We ran WC on V_Ti^0 in TiFe (space group Pm-3m) (calculated in a cell of 32 atoms) and found that its density of states within about 0.4 eV of the Fermi level is 0.526 states/eV per atom.

When As substituting for Se (next to 2 Ge and 1 Sn) in SnGe3SSe3 (space group Pm) (1 in 12) is calculated with rVV10, the substitution energy is 1.4 eV.

We ran DFT-r2SCAN on chalcopyrite CuTlSe2 (110) (film thickness 4.1 Å) and found that its surface energy is 0.3 J/m2.

We ran DFT-PBE on TiZr2SiO8 (space group C2/m) and found that its mean electron effective mass is 1.06 m_e.

When P_Te in MoSeTe (space group P-6m2) (substituted fraction x = 1/8) is calculated with DFT (LDA) (remark: doubtful: it includes the strain energy of another functional's geometry), the substitution energy is 0.3 eV.

When v_O^0 in scheelite-type lutetium orthovanadate (space group I41/a) (calculated in a cell of 24 atoms) is calculated with DFT-PBE, the net spin moment of the cell is 1.999 μB and the largest spin moment on one atom is 1.337 μB.

We ran DFT-PBEsol on Co_i^0 in double perovskite Ba2CoWO6 (calculated in a cell of 30 atoms) (remark: doubtful) and found that its density of states within about 0.4 eV of the Fermi level is 0.306 states/eV per atom and its spin polarisation near the Fermi level is -86.65 %.

We ran DFT-PBEsol on rock-salt barium monoxide (001) (film thickness 11.2 Å) and found that its surface energy is 0.4 J/m2.